First-principles data

PET-OMat-S (machine-learned potential) predicts that Ge₂SSe (Pmn2₁) (remark: doubtful: it includes the strain energy of another functional's geometry) has a formation energy of -0.23 eV/atom.
GGA-PBEsol predicts that BSbGaAl₂As₅ (R3m) has a formation energy of 0.01 eV/atom.